Simulation summary

crystal & case & theory & result \\
\hline
an isolated pair of neutral Fe and I atoms & lowest electronic state found, positive if the I end is positive & scalar-relativistic r²SCAN & dipole moment with the atoms 1.3 Å apart -0.78 D; dipole moment with the atoms 1.4 Å apart -1.37 D; dipole moment with the atoms 1.5 Å apart -1.71 D; dipole moment with the atoms 1.6 Å apart -1.95 D; dipole moment with the atoms 1.8 Å apart -2.40 D; dipole moment with the atoms 2 Å apart -2.91 D \\
isolated neutral Sr–Nb diatomic system & positive sign corresponds to δ+ on Nb, lowest electronic state obtained & scalar-relativistic r²SCAN & dipole moment with the atoms 0.7 Å apart -1.05 D; dipole moment with the atoms 0.8 Å apart -0.26 D; dipole moment with the atoms 0.9 Å apart -0.27 D; dipole moment with the atoms 1 Å apart -0.51 D; dipole moment with the atoms 1.1 Å apart -0.36 D; dipole moment with the atoms 1.2 Å apart 0.03 D \\
gaseous Ni(CO)3(thf) & name: tricarbonyl(tetrahydrofuran)nickel & ωB97M-V without VV10//ωB97X-D3(BJ) & dipole moment 4.55 D \\
gaseous GeF2Br & name: bromodifluorogermyl radical & ωB97M-V without VV10//ωB97X-D3(BJ) & dipole moment 2.04 D \\